zinc-blende ZnS(110) with one H₂S per top-layer Zn, one third dissociated to SH + H, N atom (in NH4, which has no bond to the surface; bonded to 4 H; donating 3 H bonds to S) of reacted NH3 (turned into NH4 (with H from the slab, with no bond to the surface)), coverage 0.82 per nm² by HSE06 ΔSCF on r2SCAN+rVV10 geometries (remark: not checked against measurements; the surface is metastable, as it has a lower form; other products may be lower) -> N 1s XPS peak shift in binding energy, referenced to N with 3 bonded H neighbours in NH₃ vapour 1.69 eV
hydroxylated α-Al₂O₃(0001) surface bearing 15.3 bridging OH per nm², reaction O-Si(OEt)3* + H2O → O-Si(OH)(OEt)2* + EtOH (co-reactant's ligand exchange; following O-H* + Si(OEt)4 → O-Si(OEt)3* + EtOH; the grafted Si is bonded to one O of the surface), 1.37 nm² cell by transition-state theory on rev-vdW-DF2//r2SCAN+rVV10 (remark: r2SCAN+rVV10 missed its lab check on barriers) -> log_10 r for barrier crossing from the gas phase (r in s⁻¹ per unoccupied site, p = 1 Torr, T = 100 °C) -12.6, log_10 r for barrier crossing from the gas phase (r in s⁻¹ per unoccupied site, p = 1 Torr, T = 200 °C) -9.8, log_10 r for barrier crossing from the gas phase (r in s⁻¹ per unoccupied site, p = 1 Torr, T = 300 °C) -7.9, log_10 r for barrier crossing from the gas phase (r in s⁻¹ per unoccupied site, p = 1 Torr, T = 400 °C) -6.6, lg(k/s⁻¹) for passage over the barrier from the adsorbed state at 100 °C -9.4, lg(k/s⁻¹) for passage over the barrier from the adsorbed state at 200 °C -5.1
cyclo[C(CC)CHCHCHCH] adsorbed on the (110) face of Mo carrying an O precoverage of 10.7 per nm², 1.12 nm² cell by rev-vdW-DF2 (remark: the layer rearranges into a higher form than its reference, and a lower one may exist; the layer has a lower arrangement that the search missed) -> minimum adsorbate–surface C–Mo distance 2.09 Å, largest C-C bond length inside the adsorbate 1.46 Å
amorphous Ga-Zn-O with Ga:Zn = 1:2, Zn atom (bonded to 4 O; 3.88 Å from the defect) at an O vacancy with one H 4.0 Å away (charge -1; as H on metal; the missing O was bonded to 1 Ga and 2 Zn; the metals nearest to the vacant site are Zn at 1.4 Å, Zn at 1.7 Å, Ga at 2.1 Å, Ga at 3.1 Å and Zn at 3.2 Å) by r²SCAN (remark: such values missed their lab check; a learned potential made the glass; metals trap two of the electrons, and in HSE06 such forms are almost never as stable as charge +1) -> ⁶⁷Zn quadrupole coupling C_Q (eQV_zz/h) -17.9 MHz, EFG tensor asymmetry 0.40
one adsorbed copper atom at a step with a triangular microfacet (B type) on the (0001) surface of zinc by transition-state theory on RPBE with r2SCAN+rVV10's prefactor (remark: the same calculation in r2SCAN+rVV10 missed its lab check on barriers; only a scale, as the barrier is under 3 kT) -> terrace hopping rate per path at 25 °C 4.4e+11 s⁻¹, terrace hopping rate per path at 100 °C 6.2e+11 s⁻¹, terrace hopping rate per path at 250 °C 9.2e+11 s⁻¹, terrace hopping rate per path at 400 °C 1.1e+12 s⁻¹
InGaZnO₄ in P2/m, #10, nearest-neighbor Mg_Zn–N_O pair, with its cations ordered, on the O site with 2 Ga + 2 Zn neighbours at a mean 1.99 Å, net spin 2 μB at charge +3 and 1 μB at charge +2, in a metastable form at charge +3 by r²SCAN (remark: one charge is never the lowest (negative U); the pair isn't bound at some charges; one charge would lose its carrier to a band; this method missed its lab check) -> ε(3+/2+) − Ev -0.13 eV, Ec − ε(3+/2+) 1.92 eV
monoclinic ZrO2 in P21/c, La on Zr's site next to interstitial H, charge -1, spin 1/2, about C1 symmetry, nucleus: Zr with 7 O at 2.06 to 2.28 Å, 3.58 Å from the atom with the most spin by HSE (remark: hardly checked against measurements for such a metal; this charge is never the stable one; much of the isotropic part may be the PAW potential's error; the isotropic part is numerically unsure by about 3 MHz; the orbital term is left out, and may be large; the isotropic part lacks core polarization) -> ⁹¹Zr hyperfine interaction tensor eigenvalue closest to zero -8.00 MHz, zirconium-91 principal hyperfine coupling (intermediate in magnitude) -9.62 MHz, A(⁹¹Zr) principal value (largest in magnitude) -10.3 MHz
quartz (SiO₂) in P3₂21, #154, nearest-neighbor Hf_Si–Fᵢ pair, net spin 1 μB at charge 0 and 0 μB at charge -1, in a metastable form at charge 0 by r²SCAN (remark: such barriers missed their lab check, and real ones can be far lower) -> classical barrier for electron capture at charge state 0 (configuration-coordinate diagram) 1.18 eV
gaseous Sc(iPr)Cl2, name: dichloro(isopropyl)scandium by ωB97X-D3(BJ) -> Hirshfeld charge of the scandium atom 0.60 e, Hirshfeld charge of the iPr ligand -0.03 e, Hirshfeld charge per Cl atom -0.28 e
RuSi in Pm-3m, #221, nearest-neighbor Cᵢ–V_Ru pair by RPBE + defect scattering theory (remark: not checked against measurements) -> dρ_0/dc (c → 0) 25.3 μΩ cm per at.%
h-BN in P63/mmc, C on B's site next to C on N's site, at the measured lattice, charge -1, spin 1/2, about C2v symmetry, nucleus: B with 3 N at 1.44 to 1.46 Å, 4.35 Å from the atom with the most spin by PBEsol on HSE06 geometries -> ¹¹B isotropic HFCC 1.06 MHz, ¹¹B anisotropic hyperfine constant b (A∥ = a + 2b) 0.90 MHz, e²qQ/h for ¹¹B 3.34 MHz, spin density integrated over the atom's Voronoi cell 0.013 electrons
ordered Hf₀.₅Zr₀.₅O₂ in Pc, #7, Cr_Hf, polar orthorhombic phase, Hf and Zr in alternate (001) planes, charge 0, spin 1, about C1 symmetry, nucleus: O with 1 Cr at 1.97 Å, 2 Zr at 2.15 to 2.28 Å and 1 Hf at 2.40 Å, 1.97 Å from the atom with the most spin by DD-PBE0 on HSE06 geometries -> isotropic ¹⁷O hyperfine constant A_iso 3.90 MHz, ¹⁷O anisotropic hfi parameter (A∥ − a)/2 4.03 MHz, ¹⁷O CQ -3.12 MHz, spin density integrated over the atom's Voronoi cell -0.028 electrons
4H-SiC in P6₃mc, #186, complex formed by a substitutional Sc impurity at the Si site and a substitutional vanadium impurity at the Si site, 4H polytype, charge 0, on the Si site with 4 C at 1.88 to 1.89 Å and the Si site with 4 C at 1.89 to 1.90 Å, atom: Sc with 4 C at 2.10 to 2.15 Å, part of the defect by PBEsol ΔSCF on r2SCAN geometries (remark: such values missed their lab check, which had only other elements) -> Sc 2p core-level binding energy shift relative to substitutional Sc on the Si site in charge state -1 0.64 eV
coherently strained Al₀.₂₅Ga₀.₇₅N on GaN(0001), Ga atom (bonded to 1 H at 1.84 Å and 4 N at 1.98 to 2.04 Å; bonded to the added H; 4.2 Å into the Al0.25Ga0.75N from the interface at the Ga face (0001) of GaN) at interstitial H (charge -1; 4.8 Å into the Al0.25Ga0.75N from the interface at the Ga face (0001) of GaN) in a stack by HSE06 ΔSCF (remark: atoms' shifts narrowly missed their lab check; one small model of the interface; the alloy is an ordered stand-in) -> Ga 2p core-level shift (CLS) referenced to the same atom in the defect-free cell -0.70 eV
amorphous In-Zn-O with In:Zn = 5:1, O atom (bonded to 3 In and 1 Zn at 2.11 to 2.19 Å), defect-free, quenched sample 3 by LAK on r2SCAN geometries (remark: such values missed their lab check; a learned potential made the glass) -> C_Q(¹⁷O) -0.96 MHz
monoclinic HfO2 in P21/c, Sn on Hf's site next to interstitial O, charge -1, spin 1/2, about C1 symmetry, nucleus: Hf with 7 O at 2.04 to 2.25 Å, 3.19 Å from the atom with the most spin by HSE (remark: this charge is never the stable one; the isotropic part lacks core polarization) -> ¹⁷⁷Hf isotropic hyperfine parameter a_iso -10.6 MHz, dipolar ¹⁷⁷Hf hyperfine coupling constant T (A∥ = a_iso + 2T) -0.38 MHz